DFT results

gas-phase dissociative electron attachment e⁻ + Ta(SiMe3)Cl4 → TaCl4 + SiMe3⁻ | PBE0-D3(BJ)//ωB97X-D3(BJ) (remark: not checked against measurements) | thermodynamic energy threshold E_thr at 0 K 1.35 eV
WOI⁺ formation from gas-phase WO2I (e⁻ + WO2I → WOI⁺ + O + 2e⁻) | CCSD(T)//ωB97X-D3(BJ) (remark: not checked against measurements; some of this molecule's thresholds have a large triples correction) | thermodynamic energy threshold E_thr at 0 K 15.28 eV